At the r2SCAN+rVV10 level, tetragonal Sr2Au2Hg [P4/mbm] shows a volume of 27 Å³ per atom.
According to r2SCAN+rVV10, Rb4SiS4 [P42/nmc] has a formation energy of -1.4 eV per atom.
At the HSE06+D3 level, Li2CaGeSe4 [I-42m] shows a volume of 22 Å³ per atom.
At the DD-r2SCANH with spin-orbit coupling level, hexagonal LiSrP [P63/mmc] shows a calculated band gap of 2.4 eV.
According to r2SCAN+rVV10, a (100)-oriented monoclinic ScSe3 surface [P21/m] has a surface energy of 0.3 J/m².
At the r2SCAN level, a (111)-oriented tetragonal Ti2SiAs3 surface [P-4m2] shows a work function of 4.6 eV.
At the the study of doping limits (r2SCAN, against HSE06's band edges) level, RbAgZrTe3 [P21/m] shows a n-type doping limit below the conduction-band bottom of -0.267 eV and a p-type doping limit above the valence-band top of -0.47 eV.
At the r2SCAN+rVV10 level, a (100)-oriented cubic Ca8N5 surface [F-43m] shows a surface energy of 0.7 J/m².